First-principles data

Task: estimate the r2SCAN+rVV10 result for SmTeI (space group Pmmn).
Answer: mh* (DOS) 1.2 m₀, effective valence band density of states (300 K) 3.4e+19 cm^-3 and energy spacing of the two uppermost valence bands 0.04 eV

Task: estimate the r2SCAN+rVV10 result for NpOCl2 (space group Immm).
Answer: mh* (DOS) 12 m₀, effective valence band density of states (300 K) 1e+21 cm^-3 and E(VB) − E(VB−1) in the spin channel of the valence-band maximum 0.06 eV